First-principles data

Calculations on an O vacancy with added 2 H near the interface of SiO2 on the polar faces of 4H-SiC (depth 5.0 Å from interface 1 into amorphous SiO$_{2}$, 4H-SiC Si face (0001)) with r2SCAN (remark: one site in one model; a metastable level in HSE06; the passivant doesn't stay bonded at the defect; the same calculation in HSE06 missed its lab check) yield a position of the +2/+1 charge transition level relative to the valence-band maximum of 4H-SiC of 1.47 eV.